{"compound": "ScAu6Zn6", "space_group": "Immm", "method": "r²SCAN", "Sc 3d orbital occupancy per atom": 1.9, "mean energy of the filled scandium 3d states measured from the Fermi level [eV]": -2.48, "Au 5d orbital occupancy per atom": 9.8, "mean energy of the filled gold 5d states measured from the Fermi level [eV]": -4.92, "Zn 3d orbital occupancy per atom": 10, "mean energy of the filled zinc 3d states measured from the Fermi level [eV]": -7.87}
{"compound": "Fe2Pt9Ag", "space_group": "P4/mmm", "method": "r²SCAN", "Fe 3d orbital occupancy per atom": 6.4, "mean energy of the filled iron 3d states measured from the Fermi level [eV]": -4.16, "Pt 5d orbital occupancy per atom": 9.0, "mean energy of the filled platinum 5d states measured from the Fermi level [eV]": -3.47, "Ag 4d orbital occupancy per atom": 9.8, "mean energy of the filled silver 4d states measured from the Fermi level [eV]": -4.50}
{"compound": "La3ZnGe2", "space_group": "Pnma", "method": "r²SCAN", "Ge 4s orbital occupancy per atom": 1.4, "mean energy of the filled germanium 4s states measured from the Fermi level [eV]": -8.12, "Ge 4p orbital occupancy per atom": 3.2, "mean energy of the filled germanium 4p states measured from the Fermi level [eV]": -1.80}
{"compound": "CsAgTcCl6", "space_group": "P-31c", "method": "r2SCAN+rVV10", "Cs 5p orbital occupancy per atom": 6.0, "occupied Cs 5p band center relative to the valence band maximum [eV]": -7.17, "Ag 4d orbital occupancy per atom": 9.9, "occupied Ag 4d band center relative to the valence band maximum [eV]": -1.45, "Tc 4d orbital occupancy per atom": 5.1, "occupied Tc 4d band center relative to the valence band maximum [eV]": -3.31}
{"compound": "C13H9N7O8S2Zn", "space_group": "C2/c", "method": "r2SCAN+rVV10", "N 2p orbital occupancy per atom": 3.1, "occupied N 2p band center relative to the valence band maximum [eV]": -5.92, "H 1s orbital occupancy per atom": 0.6, "occupied H 1s band center relative to the valence band maximum [eV]": -6.83, "S 3p orbital occupancy per atom": 3.7, "occupied S 3p band center relative to the valence band maximum [eV]": -3.64}
{"compound": "fingerite (Cu11V6O26)", "method": "r²SCAN", "Cu 3d orbital occupancy per atom": 9.2, "occupied Cu 3d band center relative to the valence band maximum [eV]": -2.10, "V 3d orbital occupancy per atom": 3.0, "occupied V 3d band center relative to the valence band maximum [eV]": -3.97, "O 2p orbital occupancy per atom": 4.9, "occupied O 2p band center relative to the valence band maximum [eV]": -3.54}
{"compound": "NaB3O5", "space_group": "Pna21", "method": "r²SCAN", "B 2p orbital occupancy per atom": 1.1, "occupied B 2p band center relative to the valence band maximum [eV]": -4.81, "O 2p orbital occupancy per atom": 4.9, "occupied O 2p band center relative to the valence band maximum [eV]": -2.83}
{"compound": "C4H14Li2O12P4", "space_group": "C2/c", "method": "r2SCAN+rVV10", "H 1s orbital occupancy per atom": 0.6, "occupied H 1s band center relative to the valence band maximum [eV]": -5.17, "C 2p orbital occupancy per atom": 3.4, "occupied C 2p band center relative to the valence band maximum [eV]": -3.71, "P 3p orbital occupancy per atom": 1.3, "occupied P 3p band center relative to the valence band maximum [eV]": -5.00}
{"compound": "C15H10KNO5", "space_group": "P2_1", "method": "r2SCAN+rVV10", "K 3p orbital occupancy per atom": 6.0, "occupied K 3p band center relative to the valence band maximum [eV]": -11.27, "C 2p orbital occupancy per atom": 2.6, "occupied C 2p band center relative to the valence band maximum [eV]": -5.08, "O 2p orbital occupancy per atom": 4.7, "occupied O 2p band center relative to the valence band maximum [eV]": -2.94}
{"compound": "Ti2CoNiPt2Al2", "space_group": "P-4m2", "method": "r²SCAN", "Ti 3d orbital occupancy per atom": 2.9, "mean energy of the filled titanium 3d states measured from the Fermi level [eV]": -2.83, "Co 3d orbital occupancy per atom": 7.8, "mean energy of the filled cobalt 3d states measured from the Fermi level [eV]": -2.59, "Ni 3d orbital occupancy per atom": 8.9, "mean energy of the filled nickel 3d states measured from the Fermi level [eV]": -1.99}
{"compound": "Tl2Sr3Br8", "space_group": "C2/m", "method": "r2SCAN+rVV10", "Tl 6s orbital occupancy per atom": 2.0, "occupied Tl 6s band center relative to the valence band maximum [eV]": -3.10, "Tl 6p orbital occupancy per atom": 0.7, "Br 4p orbital occupancy per atom": 5.7, "occupied Br 4p band center relative to the valence band maximum [eV]": -1.34}
{"compound": "C11H8Cl2N2OS", "space_group": "P-1", "method": "r2SCAN+rVV10", "C 2p orbital occupancy per atom": 2.6, "occupied C 2p band center relative to the valence band maximum [eV]": -5.07, "H 1s orbital occupancy per atom": 0.6, "occupied H 1s band center relative to the valence band maximum [eV]": -6.14, "O 2p orbital occupancy per atom": 4.6, "occupied O 2p band center relative to the valence band maximum [eV]": -3.41}